{"compound": "InGaZnO4 (amorphous)", "system": "Ga atom (neighbours O at 1.84, 1.84, 1.86 and 1.88 Å; nearest metal Ga at 2.98 Å; 2.39 Å from the defect) at interstitial H (charge +1; as a hydroxyl; nearest metals Ga at 2.4 Å, Zn at 2.5 Å, Zn at 2.7 Å, Zn at 2.8 Å and Ga at 2.9 Å)", "method": "r2SCAN", "remark": "not checked against measurements; a learned potential made the glass; includes a lasting rearrangement of the glass; without the cell's charged background, about 0.2 eV higher per unit of positive charge; with the core hole its sign may differ", "initial-state Ga 1s binding-energy shift (relative to its element's mean in the defect-free film) [eV]": 0.34, "initial-state Ga 1s binding-energy shift (relative to the same atom without the defect) [eV]": 0.45}
{"compound": "(2×1)-reconstructed Si(100) surface with each dimer bearing one H and one OH, the latter always on the same side of the row, and then 1.7 × 10¹⁴ cm⁻² of F put in place of OH", "system": "recoil ejection of F from the surface, primary knock-on atom F, 0.66 Å deeper than the outermost atom, 1 F–Si bond to the slab, directed along the normal toward vacuum, 1.18 nm² cell, 0 K", "method": "r2SCAN", "length of its F-Si bond to the surface (before the kick) [Å]": 1.62, "Bader charge of the kicked F (before the kick) [e]": -0.86}
{"compound": "methylated amorphous SiO2 (a model of SiOCH), with 2.8 Si-CH3 and 1.4 OH per nm²", "system": "reaction O-H* + Ru(tmm)(CO)3 → O-Ru(CO)3(tmm·H)* (Ru(tmm)(CO)3 = tricarbonyl(trimethylenemethane)ruthenium) at a full inhibitor layer of butanoic acid (bound by nPrCOOH + OH* → C4H7O2* + H2O; 0.7 per nm²), 1.45 nm² cell", "method": "ωB97M-V//r2SCAN+rVV10", "remark": "not checked against measurements; one patch of a glass that a learned potential made; the slab may have a lower form", "transition-state energy (relative to the separated reactants) [eV]": 2.15, "activation barrier (from the adsorbed state) [eV]": 2.75, "shift of the transition-state energy by the inhibitor (inhibited less uninhibited surface, each at its best site) [eV]": 1.52, "reaction energy (from the separated reactants to the adsorbed products) [eV]": 0.96}
{"compound": "Ru at the Σ3 (111)[1-10] STGB in bcc Mo", "system": "solute in place of Mo, solute density per area 5.82 nm⁻²", "method": "r2SCAN + Landauer transport", "remark": "this method missed its lab check on pure metals' clean boundaries; may not be converged", "specific resistance added to the clean boundary's [fΩ m²]": 0.462, "specific resistance [fΩ m²]": 1.25, "mean electron reflection probability [%]": 60.2, "Landauer conductance per area [×10¹⁵ S/m²]": 0.4821}
{"compound": "bare Ru(0001)", "system": "(cyclopentadienyl)tris(dimethylamido)hafnium adsorbed on a full inhibitor layer of acetylacetone (enol) (bound by Hacac → C5H7O2* + ½ H2; 2.5 per nm²), 1.57 nm² cell, gas at 10 Pa", "method": "transition-state theory on r2SCAN+rVV10", "remark": "not checked against measurements; with estimated vibrations", "log10 of the equilibrium fractional coverage by the intact molecule, ignoring reactions (250 °C)": -6.2}
{"compound": "monoclinic HfO2", "space_group": "P21/c", "system": "interstitial C, in its lowest form at each charge", "method": "HSE06", "remark": "not checked against measurements", "transition level above the valence band top at a hydrostatic volume change of -1.5% (+4/+2) [eV]": 2.332, "transition level above the valence band top at a hydrostatic volume change of +1.5% (+4/+2) [eV]": 2.292, "transition level above the valence band top at -2% biaxial strain in the (001) plane (+4/+2) [eV]": 2.387, "transition level above the valence band top at +2% biaxial strain in the (001) plane (+4/+2) [eV]": 2.313, "transition level above the valence band top at -1% strain under uniaxial stress along [100] (+4/+2) [eV]": 2.373, "transition level above the valence band top at +1% strain under uniaxial stress along [100] (+4/+2) [eV]": 2.231}
{"compound": "α-Al2O3(0001) (hydroxylated, bridging OH: 15.3 nm⁻²)", "system": "band of the O-H stretch of OH bonded to two Al (the lower in wavenumber of 2 such; 2 modes per cell) at the reacting site before the step O-H* + Hf(MeCp)2Me(OMe) → O-Hf(MeCp)2(OMe)* + CH4, cell area 1.4 nm²", "method": "rev-vdW-DF2", "mean length of the stretching bonds [Å]": 0.972}